A surface Ta atom (bonded to 10 Ta, and to N of the adsorbate; 0.1 Å above the adsorbate-free surface's top heavy atom; one of 2 alike) beside the adsorbed product of the step N2H4 → NHNH2* + H* (N2H4 dissociates at a bond to H) on Ta(110) (clean surface) (surface coverage 0.81 nm⁻²) was studied in r2SCAN ΔSCF on r2SCAN+rVV10 geometries (remark: the product may have lower forms), where its BE(Ta 4f7/2) relative to the Fermi edge with single-line experimental calibration equals 22.03 eV, its ΔBE(Ta 4f7/2) vs. the substrate peak equals 0.46 eV, its ΔBE_initial(Ta 4f7/2) vs. substrate peak equals 0.56 eV and its screening component of the substrate-referenced tantalum 4f7/2 binding-energy shift equals -0.10 eV.
A Ta atom (bonded to 5 F and H) of intact adsorbed TaF5 on Si(111), with one H on each top Si atom (coverage 0.87 per nm²) was studied in HSE06 ΔSCF on r2SCAN+rVV10 geometries (remark: its lab check passed, but had no case like this; its calibration, in a metal, may not carry over; less sure, as electrons probably drifted into a level that the hole pulls down; less sure for a transition metal in a compound), where its binding energy Eb of the tantalum 4f7/2 level with respect to the vacuum level of the surface without adsorbates (calibrated to one measured line) equals 33.49 eV.